Simulation summary

Task: estimate the r2SCAN result for the Bi_Pt defect (site 3 of 3) in tetragonal Pt3Al in P4/mbm, tetragonal (1 out of 24) (remark: doubtful: a label or description may not fit the structure that was computed).
Answer: substitution energy 1.52 eV

Q: What does PBEsol+U give for the LaCrF6 (001) surface in Fm-3m, cubic (4.2 Å thick layer)?
A: The largest spin moment on one atom is 2.796 μB.

Task: estimate the HSE06 result for a (11-20)-oriented slab of MoRuGe (≈8-Å-thick layer with the outermost Ru substituted by W, indices in the ordered crystal's lattice basis).
Answer: density of states within about 0.2 eV of the Fermi level 0.445 states/eV per atom

Q: What does MS-PBEl give for In substituting for Zn (site 4 of 5) in Mg3Zn5S5Se3 in Pm (1 in 10) (remark: doubtful: it includes the strain energy of another functional's geometry)?
A: The substitution energy is 1.70 eV.

Task: estimate the rVV10 result for the In4GaAs2Sb3 (100) surface in Imm2, orthorhombic (8.9 Å thick layer).
Answer: electron affinity 4.16 eV

Task: estimate the HSE06 result for the Sr5SSe4 (100) surface in I4/mmm, tetragonal (6.5 Å thick layer).
Answer: electron affinity 2.32 eV

Q: What does r2SCAN give for the InAlAsSb (11-20) surface in R3m, rhombohedral (6.5 Å thick layer)?
A: The electron affinity is 4.62 eV.

Q: What does rev-vdW-DF2 give for the V_Ta (q = 0) defect (next to 12 Co, 3 Ta and 1 W) in Ta3WCo8 in P3m1, trigonal (vs. pure elements, 36 atoms/cell) (remark: doubtful: it includes the strain energy of another functional's geometry)?
A: The defect formation energy is 2.85 eV.

Q: What does PBEsol give for the Cd6Se5Te (10-10) surface in P31m, trigonal (19.6 Å thick layer)?
A: The electron affinity is 4.58 eV.

Task: estimate the HISS result for the S_P defect (site 2 of 3) in In6N2P3Sb in Pm, monoclinic (1 out of 6).
Answer: density of states within about 0.4 eV of the Fermi level 0.103 states/eV per atom

Q: What does AM05 give for the LuCuO2 (11-20) surface in R-3m, rhombohedral (6.8 Å thick layer)?
A: The ionization energy is 4.06 eV.

Task: estimate the r2SCAN+rVV10 result for the ZrNi2Si2 (100) surface in I4/mmm, tetragonal (9.3 Å thick layer).
Answer: density of states within about 0.2 eV of the Fermi level 0.666 states/eV per atom

Q: What does PET-OMAD-S (machine-learned potential) give for Ga4AlPSb4 in R3m (remark: without LO-TO splitting)?
A: The top optical phonon is 410 cm-1.

Q: What does optB88-vdW give for CaTl2I4 in C2/m, monoclinic (remark: doubtful: it includes the strain energy of another functional's geometry)?
A: The energy of formation is -1.45 eV/atom.

Task: estimate the PBEsol result for a (110) film of MoMn2Al (about 8 Å thick, with Ga for the outermost Al).
Answer: work function 4.78 eV

Task: estimate the HSE06 result for the V_Y (q = 0) defect (next to 3 Si and 3 Te) in Y6Si2AsTe3 in P-1, triclinic (vs. pure elements, 36 atoms/cell) (remark: doubtful: it includes the strain energy of another functional's geometry).
Answer: defect formation energy 4.70 eV

Task: estimate the GAM result for CaRhSiN in P4/nmm, tetragonal.
Answer: density of states within about 0.2 eV of the Fermi level 0.167 states/eV per atom

Q: What does LDA give for a sheet of TiMo2S6 in Cm (1 layer) (remark: doubtful: it includes the strain energy of another functional's geometry)?
A: The energy of formation is -1.09 eV/atom.

Q: What does HISS give for the Cs2RbFeF6 (110) surface in Fm-3m, cubic (13.0 Å thick layer)?
A: The electron affinity is 2.02 eV.

Task: estimate the HSEsol result for the P_O defect in a sheet of HPbOI (doped with 16.7% phosphorus).
Answer: theoretical gap between filled and empty levels 0.000 eV

Task: estimate the r2SCAN+D3(BJ) result for the (100) surface of Mg2CdZn2Se5 in Imm2 (8.2 Å film).
Answer: ionization energy 6.19 eV

Task: estimate the LDA result for the (100) surface of K2NaScF6 in I4/m (8.9 Å film) (remark: doubtful: it includes the strain energy of another functional's geometry).
Answer: surface energy 0.72 J/m2

Task: estimate the r2SCAN result for the Ge_Pd (q = 0) defect (10-fold site) in Ca2Pd6Ge3 in P31m, trigonal (vs. pure elements, 33 atoms/cell).
Answer: defect formation energy 0.39 eV

Q: What does EAM (force field) give for NiPt3Ag5 in Imm2?
A: The bulk modulus is 147 GPa.

Task: estimate the HISS result for the V_Ni (q = 0) defect in NiAl12 in Im-3, cubic (52-atom simulation cell).
Answer: density of states within about 0.4 eV of the Fermi level 0.325 states/eV per atom

Task: estimate the GAM result for Ti6Ni3AgAl2 in I4mm, tetragonal.
Answer: density of states within about 0.4 eV of the Fermi level 1.174 states/eV per atom

Q: What does PBEsol give for the SrPdZnGa2 (100) surface in I-4m2, tetragonal (8.7 Å thick layer)?
A: The work function is 3.66 eV.

Q: What does r2SCAN give for a neutral O vacancy (next to 1 Rh) in Ba4RhO6 in I4/mmm (33-atom cell)?
A: The largest shift of a host atom is 0.241 Å.

Task: estimate the PBEsol+D3(BJ) result for the (110) surface of Mg2C in Fm-3m (7.7 Å film).
Answer: ionization energy 3.95 eV

Task: estimate the r2SCAN result for the Sn_Au (q = 0) defect (next to 1 Au, 1 In and 6 Sn) in PdAu3In3Sn3 in P3m1, trigonal (30-atom simulation cell).
Answer: mean outward shift of the defect site's first shell of neighbours 0.136 Å and largest shift of a host atom 0.206 Å

Task: estimate the PBEsol result for the Cd4ZnSTe4 (100) surface in Imm2, orthorhombic (8.9 Å thick layer) (remark: doubtful: the cells may differ in a second way, such as a distortion that only some of them made, so their differences needn't come from the stated change).
Answer: ionization energy 5.24 eV

Q: What does MACE-MPA-0 (machine-learned potential) give for Mg2ZnCdS3Se in Amm2, orthorhombic?
A: The bulk modulus is 53 GPa.